Yttrium at the zinc position (Y_Zn) in rhombohedral ZnInGaO4 [R3m, no. 160] (ordered host, 1×10²⁰ defects per cm³ in charge state +1, excluding free-carrier scattering) was studied in HSE06 (partly with r²SCAN force constants) + T-matrix and Boltzmann transport (remark: the same calculation in r2SCAN missed its lab check on dopants that give free carriers; the defect's scattering is probably a little low; the real, disordered material conducts heat much less well), where its phonon thermal conductivity parallel to the c-axis at T = 300 K equals 15.3 W m-1 K-1. Within r²SCAN + T-matrix and Boltzmann transport, platinum at the zinc position (Pt_Zn) in wurtzite ZnO (-1 charge state with 1 unpaired electron, Pt relaxed away from the lattice site, without free-carrier scattering, 1e20 defects per cm³, orientationally averaged) (remark: this method missed its lab check on dopants that give free carriers; the defect's scattering is probably a little low; leaves out scattering by the defect's spin or reorientation) is found to have a phonon thermal conductivity at 300 K with defect-induced force-constant changes but no mass difference of 25.0 W m-1 K-1. Within HSE06 (partly with r²SCAN force constants) + T-matrix and Boltzmann transport, arsenic at the oxygen position (As_O) in monoclinic HfO2 (O_3c site, defect charge +5, As relaxed to an interstitial-like position next to the vacated site, n_def = 1×10²⁰ cm⁻³, without scattering by free carriers, averaged over x, y and z) (remark: the same calculation in r2SCAN missed its lab check on dopants that give free carriers; the host's anharmonic force constants fit less well than usual) is found to have a lattice thermal conductivity at 300 K with defect scattering from the mass difference only of 12.5 W m-1 K-1. Tantalum at the carbon position (Ta_C) in 4H-SiC (4H lattice with 1·10²⁰ cm⁻³ Ta_C(k) centers, off-site geometry, +2 charge state, 1 unpaired electron each, ignoring phonon scattering by electrons and holes, average over x, y and z) was studied in PBEsol (partly with r²SCAN force constants) + T-matrix and Boltzmann transport (remark: the same calculation in r2SCAN missed its lab check on dopants that give free carriers; the defect's scattering is probably a little low; leaves out scattering by the defect's spin or reorientation; from a small supercell, whose images affect the defect strongly), where its phonon thermal conductivity at 300 K with mean free paths limited to 20 nm by boundary scattering equals 19.3 W m-1 K-1, its phonon thermal conductivity at 300 K with mean free paths limited to 100 nm by boundary scattering equals 32.9 W m-1 K-1 and its phonon thermal conductivity at 300 K with mean free paths limited to 1000 nm by boundary scattering equals 44.7 W m-1 K-1. Within r²SCAN + T-matrix and Boltzmann transport, phosphorus at the oxygen position (P_O) in alpha-Ga2O3 (charge state +5, off-site P (interstitial–vacancy-like), free-carrier scattering neglected, defect concentration 1×10²⁰ cm⁻³) (remark: this method missed its lab check on dopants that give free carriers; the defect's scattering is probably a little low) is found to have a lattice thermal conductivity perpendicular to the c axis at 300 K of 9.77 W m-1 K-1 and a phonon thermal conductivity parallel to the c-axis at T = 300 K of 10.9 W m-1 K-1. Within PBEsol (partly with r²SCAN force constants) + T-matrix and Boltzmann transport, interstitial copper (Cu_i) in α-Al2O3 (q = +2, spin 1/2, defects at 1×10²⁶ m⁻³, phonon-electron scattering omitted, mean over crystal directions) (remark: the same calculation in r2SCAN missed its lab check on dopants that give free carriers; the defect's scattering is probably a little low; leaves out scattering by the defect's spin or reorientation; sensitive to a small gap between the defect's levels) is found to have a phonon thermal conductivity at 300 K including only the defect's force-constant perturbation and not its mass of 26.7 W m-1 K-1. Oxygen at the germanium position (O_Ge) in zinc blende Ge0.5Si0.5 (ordered model, defect charge -1, 1 unpaired electron, O moved off site as if an interstitial adjacent to a vacancy, carriers not scattering phonons) was studied in HSE06 (partly with r²SCAN force constants) + T-matrix and Boltzmann transport (remark: the same calculation in r2SCAN missed its lab check on dopants that give free carriers; leaves out scattering by the defect's spin or reorientation; rough, as it's largely extrapolated to long waves; from a small supercell, whose images affect the defect strongly; the real, disordered material conducts heat much less well), where its κL at 300 K with 1 × 10²¹ defects/cm³ equals 11.1 W m-1 K-1. A substitutional selenium atom (Se_Si) in diamond cubic Si (neutral charge state) was studied in PBEsol (partly with r²SCAN force constants) + T-matrix and Boltzmann transport (remark: the same calculation in r2SCAN missed its lab check; rough, as it's largely extrapolated to long waves; rough, as its electronic state depends on the k-points; the force constants are rough; sensitive to a small gap between the defect's levels), where its κL at 300 K with 1 × 10²¹ defects/cm³ equals 21.1 W m-1 K-1. Within HSE06 (partly with r²SCAN force constants) + T-matrix and Boltzmann transport, interstitial molybdenum (Mo_i) in zinc blende BAs (neutral charge state) (remark: the same calculation in r2SCAN missed its lab check; from a small supercell, whose images affect the defect strongly) is found to have a lattice thermal conductivity (LTC) with 1 × 10^17 defects/cm^3 at T = 300 K of 1540 W m-1 K-1, a phonon heat conductivity for 1 × 10¹⁸ defects per cubic centimetre at 300 K of 1060 W m-1 K-1, a κph (T = 300 K, n_def = 1 × 10¹⁹ cm⁻³) of 337 W m-1 K-1 and a 300 K lattice thermal conductivity at a defect density of 1E20 cm-3 of 91.3 W m-1 K-1. Interstitial magnesium (Mg_i) in wurtzite AlN [P63mc, no. 186] (neutral defects, 1 × 10²⁰ cm⁻³, directionally averaged) was studied in PBEsol (partly with r²SCAN force constants) + T-matrix and Boltzmann transport (remark: the same calculation in r2SCAN missed its lab check), where its phonon thermal conductivity at 300 K with mean free paths limited to 20 nm by boundary scattering equals 21.2 W m-1 K-1, its phonon thermal conductivity at 300 K with mean free paths limited to 100 nm by boundary scattering equals 37.0 W m-1 K-1 and its phonon thermal conductivity at 300 K with mean free paths limited to 1000 nm by boundary scattering equals 59.3 W m-1 K-1. Within HSE06 (partly with r²SCAN force constants) + T-matrix and Boltzmann transport, Pd on Mg's site in MgO [Fm-3m] (charge +2, no free-carrier scattering, 1e20 defects/cm³) (remark: the same calculation in r2SCAN missed its lab check on dopants that give free carriers; the defect's scattering is probably a little low) is found to have a phonon thermal conductivity at 300 K with mean free paths limited to 20 nm by boundary scattering of 16.4 W m-1 K-1, a phonon thermal conductivity at 300 K with mean free paths limited to 100 nm by boundary scattering of 24.9 W m-1 K-1 and a phonon thermal conductivity at 300 K with mean free paths limited to 1000 nm by boundary scattering of 33.0 W m-1 K-1. Within r²SCAN + T-matrix and Boltzmann transport, tantalum at the indium position (Ta_In) in wurtzite InN (+2 charge state, 1 × 10²⁰ defects per cm³, excluding scattering by free carriers, isotropic average) (remark: this method missed its lab check on dopants that give free carriers) is found to have a lattice thermal conductivity at 300 K with defect scattering from the mass difference only of 82.5 W m-1 K-1.